Calculated properties

Formula & Space group & Method & Electron effective mass [m_e] \\
\hline
LuLiTeS & P3m1 & r²SCAN+rVV10 & 0.77 \\
calcium chromium oxide Ca$_{2}$CrO$_{4}$ & Pna2$_{1}$ & r²SCAN+U & 15.00 \\
C$_{2}$H$_{10}$Li$_{2}$N$_{2}$O$_{8}$S$_{2}$ & C2/c & r²SCAN+rVV10 & 0.97 \\
scheelite-type lutetium vanadate & I4$_{1}$/a & r2SCAN & 2.50 \\
rhombohedral chromic sulfide & - & r2SCAN & 1.00 \\
lithium manganese bromide Li$_{2}$MnBr$_{6}$ & R$\bar{3}$ & r²SCAN+U+rVV10 & 1.90 \\
InMg$_{2}$SbO$_{6}$ & R3 & r2SCAN & 0.34 \\
sodium strontium yttrium selenide NaSr$_{2}$YSe$_{4}$ & P2/m & r²SCAN+rVV10 & 0.45 \\
potassium thallium fluoride KTl$_{3}$F$_{6}$ & I4/m & r2SCAN & 1.10 \\
rubidium silver mercury chloride Rb$_{2}$Ag$_{2}$HgCl$_{6}$ & R$\bar{3}$m & r²SCAN+rVV10 & 0.26 \\
thallium nickel fluoride Tl$_{2}$Ni$_{3}$F$_{8}$ & C2/m & r²SCAN+U & 1.30 \\
potassium sodium molybdenum oxide KNaMoO$_{4}$ & P2$_{1}$/m & r2SCAN & 5.50 \\
thallium indium gallium chloride TlIn$_{2}$GaCl$_{4}$ & P2/m & r²SCAN+rVV10 & 0.34 \\
PmAg2PuO6 & R-3 & r2SCAN & 21.00 \\
zinc manganese nitride Zn$_{2}$MnN$_{3}$ & Cmc2$_{1}$ & r2SCAN & 2.20 \\
hexagonal RbK3ZnSb2 & P63/mmc, hexagonal & r²SCAN+rVV10 & 0.24 \\